Computed values

crystal; system; functional; remark; per-atom energy with the bulk metal as zero [eV]; per-atom atomization energy of the supported cluster, to free atoms and the bare surface [eV]
3-atom Ru cluster on the bare, p(2×2)-reconstructed Ge(100) surface with buckled dimers; most stable structure found, including reactions with the surface; r2SCAN+rVV10; "this method missed its lab check; may include a change of the surface itself; an atom lies within the surface; it reacts with the surface, and a lower structure may well be missing"; 0.66; 6.01